At the DFT (r2SCAN) level, CaYO4 in Cm, no. 8 shows an energy of formation of -2.59 eV per atom.
At the r2SCAN+U level, fairfieldite (Ca2Mn(PO4)2·2H2O) shows an energy of formation of -2.39 eV per atom.
According to r2SCAN+U, Ag2CuFeO4 in P2/m has an energy of formation of -0.87 eV per atom.
At the DFT (r2SCAN) level, InMnLa3S7 in P63, no. 173 shows an energy of formation of -1.93 eV per atom.
At the DFT (r2SCAN) level, BaOsO3 in Pm-3m shows an energy of formation of -1.90 eV per atom.
According to DFT (r2SCAN), Bi3TeO7 in C2221, no. 20 has an energy of formation of -1.15 eV per atom.
At the DFT (r2SCAN) level, BaNaBO3 in C2/m, no. 12 shows an energy of formation of -2.74 eV per atom.
At the DFT (r2SCAN) level, ZnMoN2 in P63mc shows an energy of formation of -0.43 eV per atom.
At the r2SCAN+rVV10 level, ordered MgTe0.75Se0.25 in R3m, no. 160 shows an energy of formation of -1.11 eV per atom.
At the r2SCAN+U level, Li2BaMnV2O8 in P-3 shows an energy of formation of -2.63 eV per atom.
At the DFT (r2SCAN) level, Sr2CN2Cl2 in C2/m, no. 12 shows an energy of formation of -1.82 eV per atom.
At the r2SCAN+rVV10 level, VO5P in P4/n, no. 85 shows an energy of formation of -2.48 eV per atom. Measurements on VO5P (phase not stated) find a formation enthalpy of -1658.5 kJ/mol (298 K).
At the DFT (r2SCAN) level, RuBaO3 in P3m1, no. 156 shows an energy of formation of -2.02 eV per atom.
According to r2SCAN+U, CrNiO4 in Cmcm, no. 63 has an energy of formation of -1.56 eV per atom.
According to r2SCAN+U, MoSnF5 in C2/c, no. 15 has an energy of formation of -2.61 eV per atom.
According to DFT (r2SCAN), La4O4Se2S in Amm2 has an energy of formation of -3.13 eV per atom.
At the DFT (r2SCAN) level, ZnEuAsF in P4/nmm, no. 129 shows an energy of formation of -2.06 eV per atom.
According to DFT (r2SCAN), BaTeF6 in Fdd2 has an energy of formation of -3.02 eV per atom.
At the DFT (r2SCAN) level, InP4N7 in Pmn21, no. 31 shows an energy of formation of -0.42 eV per atom.
According to DFT (r2SCAN), K2Na4Be2O5 in P42/mnm has an energy of formation of -1.93 eV per atom.
At the DFT (r2SCAN) level, MgAg2CaF6 in P21/c, no. 14 shows an energy of formation of -2.86 eV per atom.
At the DFT (r2SCAN) level, Ba3Ti3O6(BO3)2 in P-62m shows an energy of formation of -3.21 eV per atom.
According to r2SCAN+U, Mn2TiO6 in P-31m has an energy of formation of -2.30 eV per atom.
At the DFT (r2SCAN) level, VCaTeO6 in P-31c, no. 163 shows an energy of formation of -2.21 eV per atom.
According to DFT (r2SCAN), In2Sr3O6 in I4/mmm, no. 139 has an energy of formation of -2.43 eV per atom.
According to DFT (r2SCAN), Au2Nb in P6/mmm, no. 191 has an energy of formation of -0.17 eV per atom.
According to DFT (r2SCAN), Y3Ge6N11 in P4bm, no. 100 has an energy of formation of -0.67 eV per atom.
At the DFT (r2SCAN) level, CoGeS in P21/c, no. 14 shows an energy of formation of -0.36 eV per atom.
At the r2SCAN+U level, alpha-NaMnO2 in C2/m shows an energy of formation of -2.05 eV per atom.
At the DFT (r2SCAN) level, GdLiCl4 in I41/a, no. 88 shows an energy of formation of -2.42 eV per atom.
According to r2SCAN+rVV10, WCu2Se4 in I-42m, no. 121 has an energy of formation of -0.36 eV per atom.
At the r2SCAN+rVV10 level, GeSb4Te4 in P-3m1 shows an energy of formation of -0.07 eV per atom.